compound	case	theory	remark	result
SiO$_{2}$ on (001) silicon under 1.5% in-plane biaxial compression	O atom (bonded to 3 Si at 1.76 to 1.86 Å; 2.6 Å from the defect's centre; 1.6 Å into the Si from the interface) at interstitial H (charge +1; 0.5 Å into the amorphous SiO2 from the interface) in a stack	PBEsol ΔSCF on HSE06 geometries	atoms' shifts narrowly missed their lab check; one small model of the interface; includes a wider rearrangement of the stack; a final state kept from drawing electrons into an empty level; includes this model's interface dipole	core-level O 1s binding-energy shift (relative to the mean line inside the amorphous SiO2 without the defect) 0.41 eV; initial-state part of the O 1s shift (relative to the mean line inside the amorphous SiO2 without the defect) 2.26 eV; final-state (screening) part of the O 1s shift (relative to the mean line inside the amorphous SiO2 without the defect) -1.85 eV
Cl-terminated Si$_{0.5}$Ge$_{0.5}$(100)-(2×1) (one Cl per dimer atom) after adsorption of 19.6 O atoms/nm²	reaction H2O(g) → O(surface) + H2(g), 1.23 nm² cell	rev-vdW-DF2//r²SCAN+rVV10	r2SCAN+rVV10 missed its lab check on metals; a rebuilt layer, which a real surface needn't reach; one random arrangement of the alloy	mean reaction energy (from zero up to this coverage) -1.34 eV